DFT results

the second transition state in the aqueous oxidation of the Si-Si bond of Si(OH)3-SiH2F (a cluster model of silicon) by H2O2 (3 further explicit waters, etchant at 1 mol/L, multistep oxidation; at this point: 2 Si-O bonds form, Si-Si breaks, O-O breaks and H transfer) was studied in B3LYP-D4/C-PCM, where its Si-Si distance (bond to the leaving group) equals 2.422 Å, its magnitude of the imaginary frequency equals 383 cm-1, its Si-O distance (forming bond) equals 2.475 Å and its angle between the forming bond and the bond to the leaving group equals 43 degrees.

the intermediate in the aqueous oxidation of the Si-Si bond of SiH2(SiH3)-SiH3 (a cluster model of silicon) by H2O2 (2 further explicit waters, etchant at 1 mol/L, multistep oxidation; at this point: with the bond whole) was studied in B3LYP-D4/C-PCM, where its Si-Si distance (bond to the leaving group) equals 2.355 Å.

Within B3LYP-D4/C-PCM, the first transition state in the aqueous oxidation of the Si-Si bond of Si(OH)-Si at a corner of a ten-atom cage cut from silicon and capped with H, as on a (111) face (a cluster model of silicon) by H2O2 with NH3 (3 further explicit waters, etchant at 1 mol/L, its parts already together, multistep oxidation; at this point: Si-O forms) is found to have a Si-Si distance (bond to the leaving group) of 2.395 Å, a magnitude of the imaginary frequency of 95 cm-1, a Si-O distance (forming bond) of 2.429 Å and an angle between the forming bond and the bond to the leaving group of 175 degrees.

Within B3LYP-D4/C-PCM, the first intermediate formed when F⁻ cleaves the Si-Si bond of SiF3-SiH2F (a cluster model of silicon) in aqueous solution (3 further explicit waters, etchant at 1 mol/L, associative path; at this point: adduct) is found to have a Si-Si distance (bond to the leaving group) of 2.337 Å.

Within B3LYP-D4/C-PCM, the second transition state in the aqueous oxidation of the Si-Si bond of SiH(OH)2-SiH3 (a cluster model of silicon) by peracetic acid with HF (3 further explicit waters, etchant at 1 mol/L, its parts already together, multistep oxidation; at this point: H transfer) is found to have a Si-Si distance (bond to the leaving group) of 2.362 Å and a magnitude of the imaginary frequency of 565 cm-1.

Within B3LYP-D4/C-PCM, the TS3 structure for aqueous HF2⁻ cleavage of the Si-Si bond of the silicon cluster model Si(SiH3)(OH)2-SiH3 (2 further explicit waters, etchant at 1 mol/L, associative path; at this point: 3 H transfers) is found to have a Si-Si distance (bond to the leaving group) of 4.114 Å and a magnitude of the imaginary frequency of 686 cm-1.

Within B3LYP-D4/C-PCM, the second transition state in the aqueous oxidation of the Si-Si bond of SiF3-SiH2OH (a cluster model of silicon) by H2O2 (3 further explicit waters, etchant at 1 mol/L, multistep oxidation; at this point: H transfer) is found to have a Si-Si distance (bond to the leaving group) of 2.343 Å and a magnitude of the imaginary frequency of 416 cm-1.

the intermediate in the aqueous cleavage of the Si-Si bond of SiF3-SiH2F (a cluster model of silicon) by HF (3 further explicit waters, etchant at 1 mol/L, associative path; at this point: adduct) was studied in B3LYP-D4/C-PCM, where its Si-Si distance (bond to the leaving group) equals 2.360 Å, its Si-O distance (new bond) equals 1.988 Å and its angle between the new bond and the bond to the leaving group equals 178 degrees.

Within B3LYP-D4/C-PCM, the earliest first-order saddle point in the aqueous hydrolysis of the Si-Si linkage of Si(OH)3-Si(SiH3)3, a cluster representing silicon (3 further explicit waters, in pure water, associative path; at this point: Si-O forms) is found to have a Si-Si distance (bond to the leaving group) of 2.338 Å, a magnitude of the imaginary frequency of 110 cm-1, a Si-O distance (forming bond) of 2.292 Å and an angle between the forming bond and the bond to the leaving group of 82 degrees.

Within B3LYP-D4/C-PCM, the transition state in the aqueous cleavage of the Si-Si bond of SiH(SiH3)2-SiH3 (a cluster model of silicon) by water (no further explicit waters, etchant at 1 mol/L, direct path with no adduct; at this point: Si-O forms, Si-Si breaks and H transfer) is found to have a Si-Si distance (bond to the leaving group) of 3.120 Å, a magnitude of the imaginary frequency of 224 cm-1, a Si-O distance (forming bond) of 1.832 Å and an angle between the forming bond and the bond to the leaving group of 73 degrees.

the second intermediate in the aqueous cleavage of the Si-Si bond of SiF3-Si(SiH3)(GeH3)2 (a cluster model of SiGe) by HF2⁻ (3 further explicit waters, etchant at 1 mol/L, associative path; at this point: adduct) was studied in B3LYP-D4/C-PCM, where its Si-Si distance (bond to the leaving group) equals 2.411 Å.

the first intermediate in the aqueous cleavage of the Si-Si bond of SiH(OSiH3)(SiH3)-SiH3 (a cluster model of silicon's native oxide) by HF2⁻ with NH4⁺ (3 further explicit waters, etchant at 1 mol/L, its parts already together, associative path; at this point: adduct) was studied in B3LYP-D4/C-PCM, where its Si-Si distance (bond to the leaving group) equals 2.341 Å, its Si-F distance (new bond) equals 2.289 Å and its angle between the new bond and the bond to the leaving group equals 77 degrees.

INT1 on the aqueous pathway for OH⁻ scission of the Si–Si bond of the silicon model cluster SiH(SiH3)2–SiH3 (4 further explicit waters, etchant at 1 mol/L, associative path; at this point: adduct) was studied in B3LYP-D4/C-PCM, where its Si-Si distance (bond to the leaving group) equals 2.343 Å, its Si-O distance (new bond) equals 1.902 Å and its angle between the new bond and the bond to the leaving group equals 96 degrees.

the second intermediate in the aqueous cleavage of the Si-Si bond of Si(NH2)3-SiH3 (a cluster model of silicon-rich nitride) by water (3 further explicit waters, in pure water, associative path; at this point: with the bond broken and a new group on the center) was studied in B3LYP-D4/C-PCM, where its Si-Si distance (bond to the leaving group) equals 4.242 Å, its Si-O distance (new bond) equals 1.628 Å and its angle between the new bond and the bond to the leaving group equals 41 degrees.

Within B3LYP-D4/C-PCM, the first intermediate in the aqueous cleavage of the Si-Si bond of SiH3-SiH3 (a cluster model of silicon) by NH2O⁻ (3 further explicit waters, etchant at 1 mol/L, associative path; at this point: adduct) is found to have a Si-Si distance (bond to the leaving group) of 2.356 Å, a Si-O distance (new bond) of 1.948 Å and an angle between the new bond and the bond to the leaving group of 93 degrees.

Within B3LYP-D4/C-PCM, the second transition state in the aqueous oxidation of the Si-Si bond of Si(OH)2-Si on an edge of a ten-atom cage cut from silicon and capped with H, as on a (100) face (a cluster model of silicon) by H2O2 with HF (3 further explicit waters, etchant at 1 mol/L, its parts already together, multistep oxidation; at this point: Si-O forms, Si-Si breaks, O-O breaks and 2 H transfers) is found to have a Si-Si distance (bond to the leaving group) of 2.503 Å and a magnitude of the imaginary frequency of 337 cm-1.